Within DD-r²SCAN, F_{i}–Mg_{Si} in 4H-SiC (on the quasi-cubic site of Si, net spin 1 μB at charge 0 and 0 μB at charge -1) (remark: the carrier changes its orbital on the way; one vibration describes it poorly; such barriers missed their lab check, and real ones can be far lower) is found to have a Marcus barrier for electron capture in charge state 0 of 1.52 eV and a Marcus barrier for valence-band hole capture by the -1 charge state of 0.32 eV.
Within r²SCAN+rVV10, a single Sn atom adsorbed on Si(111) with a monolayer of H (one atop each top-layer Si atom) (remark: it has partly or wholly broken a bond of the surface) is found to have a nearest-neighbor H distance at the lowest-energy site of 1.78 Å, a vertical adatom height in the most favourable adsorption site, referenced to the clean surface's outermost atom of 1.05 Å, a Bader partial charge at the energetically preferred site of 0.64 e and an absolute Hirshfeld spin moment of the adatom at its most stable site of 0.00 Bohr magnetons.
Within G0W0@ωB97X-D3(BJ)//ωB97X-D3(BJ), gaseous La(NH2)(OiPr)2 (name: amidodiisopropoxolanthanum) (remark: not checked against measurements) is found to have an ionisation energy of occupied level 13, counted from the highest, degenerate levels grouped of 18.4 eV, an ionisation energy of occupied level 14, counted from the highest, degenerate levels grouped of 18.6 eV, an ionisation energy of occupied level 15, counted from the highest, degenerate levels grouped of 22.1 eV, an ionisation energy of occupied level 16, counted from the highest, degenerate levels grouped of 23.2 eV, an ionisation energy of occupied level 17, counted from the highest, degenerate levels grouped of 23.4 eV and an ionisation energy of occupied level 18, counted from the highest, degenerate levels grouped of 23.9 eV.
Li on Al's site in alpha-Al2O3 (space group R-3c) (net spin 0 μB at charge 0 and 1 μB at charge -1) was studied in HSE06 hybrid DFT, where its acceptor level (0/1−) above E_v equals 1.19 eV and its acceptor level (0/1−) below E_c equals 6.93 eV.